DFT (r2SCAN) run on Cs3SrSiS4I in P21/c finished: bulk modulus = 15 GPa